Calculated properties

Calculations on Sr3CoO5 (I4/mcm) with r²SCAN+U yield a ρ of 5.06 g/cc and an energy relative to the most stable decomposition products of 14 meV atom⁻¹.
Calculations on Cs4V2O7 (C2/m) with r²SCAN yield a ρ of 4.37 g/cc and an energy of cohesion of 4.93 eV atom⁻¹.
Calculations on PdPbSn (Cmce) (no spin) with r²SCAN yield an E_form of -0.28 eV atom⁻¹.
Calculations on Bi2PtO2 (I4/mmm) with r²SCAN+rVV10 yield a net magnetization of 0.00 μB per atom.